Simulation summary

| formula | system | functional | remark | isotropic ¹⁷⁷Hf hyperfine coupling a [MHz] | axial ¹⁷⁷Hf hyperfine coupling b (A∥ = a + 2b) [MHz] |
|---|---|---|---|---|---|
| monoclinic HfO$_{2}$ | defect pair of a zirconium-for-hafnium substitution and a magnesium-for-hafnium substitution, charge -1, spin 1/2, about C1 symmetry, nucleus: Hf with 7 O at 2.03 to 2.21 Å, 2.16 Å from the atom with the most spin | PBEsol on HSE06 geometries | this charge is never the stable one; the isotropic part lacks core polarization | -15.2 | -0.52 |